Computed values

With Boltzmann equation in r2SCAN, we obtain for strontium metaniobate (P2_1/c) a proportion of κL due to wave-like phonon tunnelling at 300 K (Boltzmann equation, r2SCAN) of 14.49 %, a κL anisotropy (max/min) at 300 K from the r²SCAN phonon BTE of 1.43, a κ_lat along the lowest-conductivity axis (T = 300 K, r²SCAN) of 3.56 W/m-K, an average phonon linewidth-to-frequency ratio at 300 K from the Boltzmann transport equation with r2SCAN of 2.22 % and a direction-averaged lattice contribution to the thermal conductivity at 300 K from Boltzmann transport theory at the r2SCAN level of 4.08 W/m-K.